{"compound": "GeH2(GeH3)-GeH3 + HF reaction in water (Ge-Ge cleavage, Ge cluster model)", "system": "1 M etchant, +3 explicit H2O, direct reaction, no adduct formed", "method": "ωB97M-V/SMD//B3LYP-D4", "remark": "this method missed its lab check", "electronic energy of the reactant complex relative to the separated reactants [kJ/mol]": -23.0, "electronic energy of the transition state relative to the separated reactants (Ge-F forms, Ge-Ge breaks and 4 H transfers) [kJ/mol]": 119.8, "electronic energy of the product complex relative to the separated reactants [kJ/mol]": -7.7}
{"compound": "melt-quenched amorphous InGaZnO4 (quench rate 270 K/ps)", "system": "O atom (bonded to 3 In and 1 Ga; 2.72 Å from the defect) at an O vacancy holding one H (charge -1; as H on metal; the missing O was bonded to 2 In and 2 Zn; nearest metals Zn at 1.8 Å, In at 2.1 Å, Zn at 2.1 Å, In at 2.4 Å and Ga at 3.3 Å)", "method": "r²SCAN", "remark": "such values missed their lab check; a learned potential made the glass; it may ionize in a larger cell; metals trap two of the electrons, and in HSE06 such forms are almost never as stable as charge +1", "quadrupole coupling C_Q of ¹⁷O [MHz]": 2.52, "field-gradient asymmetry η": 0.54}
{"compound": "cubic cobalt(II,III) oxide", "method": "RPBE//rev-vdW-DF2", "remark": "not checked against measurements; open d shells are described poorly without a U", "harmonic free energy of formation at 200 °C (from solid Co and O2 gas at 1 bar) [eV/atom]": -0.579, "harmonic free energy of formation at 300 °C (from solid Co and O2 gas at 1 bar) [eV/atom]": -0.523, "harmonic free energy of formation at 400 °C (from solid Co and O2 gas at 1 bar) [eV/atom]": -0.467}
{"compound": "hydroxylated wurtzite ZnO(0001), with 5.6 bridging OH per nm², after replacing 3.7 OH per nm² by Br", "system": "1.08 nm² cell", "method": "RPBE//r²SCAN+rVV10", "remark": "the polar slab has an unscreened field", "shift of the vacuum level from the unmodified surface (against the potential deep in the slab) [eV]": 2.24}
{"compound": "reaction Co(EtCp)2(g) + 2 SiH2I2(g) → CoSi2(s) + 2 cyclo[C(CHCH3)CHCHCHCH](g) + H2(g) + 4 HI(g)", "method": "ωB97M-V with measured sublimation enthalpies and rev-vdW-DF2's formation energy of the solid", "remark": "this method missed its lab check", "reaction enthalpy at 298 K [eV]": 2.44}
{"compound": "F on O's site in amorphous In-Ga oxide (In:Ga = 1:5)", "system": "at an O site originally bonded to Ga at 1.84 Å, Ga at 1.90 Å, Ga at 1.98 Å, Fermi level at the conduction band minimum, against ½F2 and ½O2", "method": "HSE", "remark": "a learned potential made the glass; not checked against measurements; one site in one model", "formation energy (charge +1) [eV]": -0.17}
{"compound": "the gas-phase dissociation IrCp(NH3) → IrCp + NH3", "method": "ωB97M-V//ωB97X-D3(BJ)", "remark": "not checked against measurements", "bond dissociation energy at 0 K [eV]": 1.58}
{"compound": "AlCl3/AlN(10-10)-(OH,H) with one OH on every top Al and one H on every top N", "system": "not dissociated, surface concentration 1.08E14 cm-2", "method": "r²SCAN+rVV10", "remark": "the surface is metastable, as it has a lower form; a bond of the surface opens", "shortest bond from adsorbate Al to surface O [Å]": 1.70, "shortest hydrogen bond (O-H···Cl, from the surface's H to the acceptor) [Å]": 2.03, "largest change in Al-Cl bond length on adsorption [Å]": 0.110}
{"compound": "(101) surface of α-cristobalite SiO2 with a single-silanol density of 4.9 nm⁻²", "system": "surface O atom (bonded to H and Si, and to Hf of the adsorbate; 0.3 Å below the adsorbate-free surface's top heavy atom; one of 2 alike) beside intact adsorbed Hf(OMe)4, θ = 0.61 nm⁻²", "method": "r²SCAN+rVV10", "bond length O-H [Å]": 0.97, "bond length O-Si [Å]": 1.66, "bond length O-Hf (to the adsorbate) [Å]": 2.46}
{"compound": "gas-phase reaction [Hf(OH)4]2 → 2 Hf(OH)4", "method": "a collision-limit estimate on r²SCAN-D4//PBE0-D3(BJ)", "remark": "not checked against measurements", "log10 of an upper bound on the high-pressure rate constant in s⁻¹ (200 °C)": 5.6, "log10 of an upper bound on the high-pressure rate constant in s⁻¹ (300 °C)": 8.4, "log10 of an upper bound on the high-pressure rate constant in s⁻¹ (400 °C)": 10.3}
{"compound": "alpha-germanium selenide", "space_group": "Pnma", "system": "gallium at the germanium position", "method": "HSE", "distance from the Ga atom to its nearest neighbour, Se (charge +1) [Å]": 2.34, "displacement of the Ga atom from the lattice site (charge +1) [Å]": 0.92, "distance from the Ga atom to its nearest neighbour, Se (charge 0) [Å]": 2.53, "displacement of the Ga atom from the lattice site (charge 0) [Å]": 0.14, "distance from the Ga atom to its nearest neighbour, Se (charge -1) [Å]": 2.69, "displacement of the Ga atom from the lattice site (charge -1) [Å]": 0.33}
{"compound": "Ga2O3 with an amorphous structure", "system": "O atom (neighbours Ga at 1.83 Å (which has 4 O), Ga at 1.92 Å (5 O), Ga at 1.93 Å (4 O)), defect-free, melt-quenched sample 2", "method": "LAK ΔSCF on r²SCAN geometries", "remark": "not checked against measurements; a learned potential made the glass", "core-level O 1s binding-energy shift (relative to its element's mean in the defect-free film) [eV]": 0.23}
{"compound": "CO adsorbed on a bare NiAl(110) slab", "system": "not dissociated, surface concentration 1.08E14 cm-2", "method": "vdW-DF2", "shortest bond from adsorbate C to surface Ni [Å]": 1.81}
{"compound": "anatase titanium dioxide", "space_group": "I4_1/amd", "system": "copper at the titanium position, charge +2, spin 5/2, about Cs symmetry, nucleus: O with 3 Ti at 1.91 to 2.01 Å, 3.78 Å from the atom with the most spin, mean of 2 alike", "method": "HSE", "remark": "a lower, rearranged state exists", "principal ¹⁷O hyperfine value (smallest in size) [MHz]": -0.31, "principal ¹⁷O hyperfine value (middle in size) [MHz]": -0.46, "principal ¹⁷O hyperfine value (largest in size) [MHz]": -4.78, "core-polarization part of the isotropic ¹⁷O hyperfine coupling [MHz]": 1.20}
{"compound": "bare m-HfO2(001) surface", "system": "ordered monolayer of the carboxylic acid C7H6O2 (R-COOH → RCOO* + H*, R = phenyl, H* on a surface anion), 3.79 molecules per square nanometre, with 2 in the computational cell", "method": "r²SCAN+rVV10 on rev-vdW-DF2 geometries", "remark": "this kind of calculation missed its lab check; such changes were mostly too negative; includes a rearrangement of the surface", "change in work function on coating (the step in the vacuum level, with no band bending) [eV]": -2.33}
{"compound": "gas-phase dissociative electron attachment e⁻ + AsHMe → AsMe + H⁻", "method": "CCSD(T)//ωB97X-D3(BJ)", "remark": "not checked against measurements", "thermochemical threshold energy at 0 K [eV]": 2.14}